Simulation summary

CdAl₂GeSbAs₃ (Cm, No. 8) | r2SCAN | formation energy from the elements: -0.31 eV/atom
ScIn₃S₆ (R3, No. 146) | r2SCAN | formation energy from the elements: -1.11 eV/atom
ZrSc₃Au₄ (I4mm, No. 107) | HSE06 | formation energy from the elements: -0.60 eV/atom
ordered Ba₀.₅Ca₀.₅Te (P4/mmm, No. 123) | r2SCAN | formation energy from the elements: -1.93 eV/atom